At the r²SCAN level, Ni15AlSi4 (P4/mmm, tetragonal) shows a Js of 0.096 T and a spin polarization P at the Fermi energy of -69 %. According to r²SCAN, ScNbMn4 (R3m) has a Js of 0.53 T and a spin polarization P at the Fermi energy of 41 %. At the r²SCAN level, RbK2AgF6 (P21/c, monoclinic) shows a Js of 0.13 T. According to r²SCAN, CoRh6Pt5 (Immm, orthorhombic) has a Js of 0.42 T and a spin polarization P at the Fermi energy of 10 %. At the r²SCAN level, Hf2CoB2 (P4/mbm, tetragonal) shows a Js of 0.24 T and a spin polarization P at the Fermi energy of 41 %. At the r²SCAN level, Y3ZnN (Cmcm, orthorhombic) shows a Js of 0.10 T and a spin polarization P at the Fermi energy of -22 %. According to r²SCAN, Mn3Pd4Ga (I4/mmm, tetragonal) has a Js of 0.46 T and a spin polarization P at the Fermi energy of 30 %. At the r²SCAN+U level, SrNiCr2O8 (R-3) shows a Js of 0.16 T. According to r²SCAN, V3Mn (Pm-3n, cubic) has a Js of 0.23 T and a spin polarization P at the Fermi energy of -32 %. At the r²SCAN level, ScNi2Ir (P4/mmm) shows a Js of 0.21 T and a spin polarization P at the Fermi energy of -31 %. At the r²SCAN+U level, ZnVF6 (P-1) shows a Js of 0.12 T. At the r²SCAN level, NiMnS3 (R-3, rhombohedral) shows a Js of 0.15 T and a spin polarization P at the Fermi energy of 10 %. At the r²SCAN level, Ce8CoGa3 (P63mc, hexagonal) shows a Js of 0.29 T and a spin polarization P at the Fermi energy of 53 %. According to r²SCAN+rVV10, K2Pu2ZrSe6 (C2/m, monoclinic) has a Js of 0.34 T. At the r²SCAN+rVV10 level, NpCl2F (Cm, monoclinic) shows a Js of 0.50 T. According to r²SCAN, Ca2MgPuO6 (P21/c) has a Js of 0.19 T. At the r²SCAN+U+rVV10 level, CdMn5Cl12 (C2/m, monoclinic) shows a Js of 0.14 T. At the r²SCAN level, TaVFe2 (P4/mmm) shows a Js of 0.46 T and a spin polarization P at the Fermi energy of 29 %. At the r²SCAN level, La3CuAg3 (Imm2, orthorhombic) shows a Js of 0.040 T and a spin polarization P at the Fermi energy of -13 %. At the r²SCAN level, Fe14CoAl (Cmmm, orthorhombic) shows a Js of 2.37 T and a spin polarization P at the Fermi energy of -37 %. At the r²SCAN+U level, Ba3CrPu2O9 (P3m1, trigonal) shows a Js of 0.20 T. At the r²SCAN+U level, Cs3PuF7 (Cm, monoclinic) shows a Js of 0.18 T. At the r²SCAN level, HfNb3Fe8 (P3m1, trigonal) shows a Js of 1.17 T and a spin polarization P at the Fermi energy of 39 %. According to r²SCAN, Ca13Sc6F43 (R3, rhombohedral) has a Js of 0.016 T. At the r²SCAN level, FeNi4Rh (P6/mmm, hexagonal) shows a Js of 1.16 T and a spin polarization P at the Fermi energy of -69 %. At the r²SCAN+U+rVV10 level, RbVBrCl4 (C2/m, monoclinic) shows a Js of 0.050 T. At the r²SCAN+U level, LiVF4 (P21/c, monoclinic) shows a Js of 0.36 T. According to r²SCAN+U, Li3NiMn3O8 (P-1, triclinic) has a Js of 0.66 T. According to r²SCAN+rVV10, Tl2HgNpBr8 (P2/m, monoclinic) has a Js of 0.080 T. According to r²SCAN, RhPt12Sb3 (P4/mmm, tetragonal) has a Js of 0.059 T and a spin polarization P at the Fermi energy of -38 %. According to r²SCAN, W2CrRh9 (P4/mmm, tetragonal) has a Js of 0.17 T and a spin polarization P at the Fermi energy of 33 %. At the r²SCAN level, Ce2USe3S3 (P-62m, hexagonal) shows a Js of 0.12 T and a spin polarization P at the Fermi energy of 91 %.